Computed values

RuNi2Si6 [P-3m1], +2.4% biaxial strain in the (0001) plane | PET-OMat-S (machine-learned potential) | energy relative to the unstrained cell: 10.91 meV/atom | mean in-plane stress, positive in tension: 5.365 GPa
tetragonal Co3Ru3MoTi [P4mm, #99], pressure: 2 GPa | r²SCAN | density of states within about 0.2 eV of the Fermi level: 1.077 states/eV per atom
tetragonal Pd6FeCr [I4mm, #107], uniaxially strained by +0.75% along [110] | LDA (remark: doubtful: the cells may be in different spin or electronic states, so their differences needn't come from the stated change) | volume: 14 Å³ per atom
tetragonal Ta2CdLi2O7 [I4/mmm, #139] | r²SCAN | volume: 12 Å³ per atom
rhombohedral Ni9LaMg2 [R-3m, #166], (0001) plane strained biaxially by +1%, remaining dimensions unchanged | PBEsol (remark: doubtful) | net moment: 0.2 μB per atom
B2 W0.5Mo0.5 | r²SCAN | density of states within about 0.2 eV of the Fermi level: 0.476 states/eV per atom | mean Fermi velocity: 6.582 10⁵ m/s | energy relative to the Ama2 structure: -107.0 meV/atom
trigonal Al4YBN6 [P3m1, #156] | WC (remark: doubtful: it includes the strain energy of another functional's geometry) | energy of formation: -1.4 eV per atom
2H AlCu3 martensite, biaxially strained by +1% in the (010) plane | LDA | density of states within about 0.2 eV of the Fermi level: 0.329 states/eV per atom